Simulation summary

With transition-state theory on r²SCAN+rVV10, we obtain for H2 adsorbed on amorphous SiO2 with 4.1 OH per nm², carrying the product of Ru(chd)(CO)3 → Ru(chd)(CO)2* + CO (1.45 nm² cell) (remark: not checked against measurements; one patch of a glass that a learned potential made; the precursor's own reaction is doubtful; the slab has a lower form) a log10(A_des / s⁻¹) for molecular desorption at 250 °C of 12.0, a log10(k_des/s⁻¹) for molecular desorption at 150 °C of 12.9, a log10(k_des/s⁻¹) for molecular desorption at 250 °C of 12.8, a log10(k_des/s⁻¹) for molecular desorption at 350 °C of 12.6 and a log10(k_des/s⁻¹) for molecular desorption at 450 °C of 12.5.